Calculated properties

At the LDA level, intermetallic Co₃Zn (P4/mmm) shows a net moment of 1.05 μB/atom.
According to AM05, Hf_Ti in anatase (titanium dioxide) (under -1% of biaxial strain in the (001) plane, 1 in 10) (remark: doubtful: it includes the strain energy of another functional's geometry) has a substitution energy of -1.11 eV.
At the WC level, tetragonal Ba122 (I4/mmm) shows a density of states within about 0.4 eV of the Fermi level of 0.846 states/eV per atom.
According to HSE06, cesium mercury tin telluride (Cs₂HgSnTe₄) (I4̄2m) has a mean electron mass of 0.36 m_e.